DFT results

With r²SCAN+rVV10 with HSE06 band edges, we obtain for a film of InP (111)B [F-43m] on PbBr2 (001) [Pnma] a valence band step from PbBr2 to InP of 2.29 eV and a conduction band step from PbBr2 to InP of 0.160 eV. With DFT (r2SCAN), we obtain for a film of CaSi on AlGaAs2 (001) an interfacial energy of -0.448 J m-2. With r²SCAN+rVV10 with HSE06 band edges, we obtain for a film of TlCl (110) [Pm-3m] on CuGaS2 (101) [I-42d], fit 2 a valence band step from CuGaS2 to TlCl of -1.58 eV and a conduction band step from CuGaS2 to TlCl of -1.50 eV. With r²SCAN+rVV10, we obtain for MgGeP2 (110) [I-42d] on KO (110) [Cmce] a work of separation W_sep of 0.635 J m-2, a shortest distance across the interface of 1.98 Å and a dipole-induced potential shift at the interface of 2.28 eV. Calculations on Sn (100)/Sn-terminated SrSnO3 (010) with r²SCAN+rVV10 yield a film–substrate separation of 2.18 Å. With r²SCAN+rVV10, we obtain for SrV2O6 (100) [Pnma] on Sc2O2S (0001) [P6_3/mmc] a work of separation W_sep of 0.285 J m-2, a shortest distance across the interface of 2.22 Å and a dipole-induced potential shift at the interface of 0.601 eV. Calculations on YSi2 (001) [I4_1/amd] on MoP (0001) [P-6m2], fit 3 with r²SCAN+rVV10 yield a work of separation W_sep of 4.32 J m-2, a shortest distance across the interface of 2.38 Å and a work function difference (YSi2 minus MoP) of 0.334 eV. With LDA against the same mixture relaxed again, we obtain for orthorhombic La2NiGaSi2 in Imm2, orthorhombic (compare: mixture) a ΔE_LDA vs. competing-phase mixture of 39 meV atom⁻¹.